Simulation summary

thermal ALD cycle Ru(chd)(CO)3 / purge / O2 / purge for Ru on Ru(0001), doses: 10 Pa for 2 s then 100 Pa for 10 s, with 5 s purges, chd: 1,3-cyclohexadiene | a mean-field microkinetic model on RPBE//rev-vdW-DF2 (worse than guessing on published processes) (remark: this model missed its lab check; the model has no sink for the precursor's carbon, so any that stays limits growth; no growth of Ru, with solid RuO2 favoured; that may be false, as this functional puts deposition too far uphill) | net Ru growth per cycle (100 °C): 0.00 atoms/nm²
thermal ALD of RuSi using [RuCl2(CO)3]2 followed by SiH3N(CH3)2 on Ru/Si-terminated CsCl-type RuSi(110), doses: 10 Pa for 2 s then 100 Pa for 10 s, with 5 s purges | a mean-field microkinetic model on optB88-vdW//rev-vdW-DF2 (worse than guessing on published processes) (remark: this model missed its lab check; growth from the precursor alone may be false; the model has no sink for the precursor's carbon, so any that stays limits growth; some by-products' volatility is assumed; saturation is unsure, as dense layers rebuild the surface; self-limited growth, off the film's composition, with solid C favoured; the amount may depend on the film's assumed reach) | net Ru growth per cycle (300 °C): 18 atoms/nm² | net Si growth per cycle (300 °C): 28 atoms/nm²